V_O–N pair near the amorphous Al$_{2}$O$_{3}$/β-Ga$_{2}$O$_{3}$($\bar{2}$01) heterointerface, 1.1 Å into the β-Ga2O3 from interface 1
functional: r²SCAN
remark: one site in one model; shallow levels aren't counted
equilibrium charge state for E$_{F}$ at E$_{V}$ of β-Ga$_{2}$O$_{3}$: 1 e
favored defect charge state with the Fermi level at E$_{C}$ of β-Ga$_{2}$O$_{3}$: -1 e